r2SCAN+rVV10 run on a free-standing (101) film of 4 cation layers cut from polar orthorhombic (Pca21) HfO2, polar axis c, with 3 H2O taken up on each face and 1 × (H⁺ taken off on the positive face and H⁺ added on the negative face) per 36 Å² cell (remark: not checked against measurements; the bare film is only metastable; sensitive to the arrangement of H) finished: IE shift vs. bare film (from bulk E_v, avg. of both faces) = -0.27 eV